Cs2BiSb [P21/c, No. 14] by HSE06 hybrid DFT → calculated band gap 0.91 eV
Ta5W2Mo2B2(061) surface [Cmmm, No. 65] by r2SCAN meta-GGA → surface energy 3.55 J/m2
BaRe2O8 [P-3, No. 147] by r2SCAN meta-GGA → density 4.75 g/cm³, energy above competing phases 12 meV/atom, cohesive energy 5.82 eV/atom; vs experiment: BaRe2O8 (phase not stated): density = 5.91 g/cm³
CdGa26P26S [R3m, No. 160] by r2SCANh → calculated band gap with spin-orbit coupling 2.12 eV, density 4.18 g/cm³, energy above competing phases 18 meV/atom
PaRu3B [Pm-3m, No. 221] by r2SCAN meta-GGA → energy of formation -0.63 eV/atom
BN [F-43m] by r2SCAN meta-GGA → electronic permittivity by r2SCAN 4.45; vs experiment: electronic permittivity = 4.5 (cubic, 300 K)
Al4GeAs2Se [I-4, No. 82] by r2SCAN meta-GGA → density 3.65 g/cm³, energy above competing phases 12 meV/atom, cohesive energy 3.84 eV/atom
Dy2Se5 [Cmcm, No. 63] by r2SCAN+rVV10 (remark: 4f moments left out) → net moment 0.00 μB/atom
PaUTi [P-6m2, No. 187] by DFT (PBEsol) → bulk modulus 130 GPa
Co6Ni8CuGa(211) surface [I4/mmm, No. 139] by r2SCAN meta-GGA → surface energy 2.35 J/m2
AsOCl [P212121, No. 19] by r2SCAN+D4 → volume 22.4 Å³/atom
WS2 [P31m, No. 157] by a fit to the RPA's screening (on r2SCAN's bands) → inverse range of the screening 1.35 Å⁻¹
GeSiAs [R-3m, No. 166] by r2SCAN+D4 → density 4.28 g/cm³, energy above competing phases 64 meV/atom
VO [Pmmn, No. 59], double counting: following, kelvin: 600 by r2SCAN+DMFT at 600 K, paramagnetic → paramagnet's gap by DMFT 2.5 eV, paramagnet's largest lasting local moment along one axis by DMFT 2.86 μB, largest instantaneous local moment along one axis by DMFT 2.94 μB
L10-ordered MnGa by r2SCAN meta-GGA → largest atomic moment 3.45 μB, magnetisation 0.00 T, size of the spin polarisation at Fermi level 0.00 %, lead of parallel spins over the best other order -75 meV per magnetic atom; vs experiment: MnGa (L1_0, P4/mmm): saturation magnetisation = 0.78 T
LiBe2BO4 [I-42m, No. 121] by r2SCAN meta-GGA → shear modulus 138 GPa, Young's modulus 339 GPa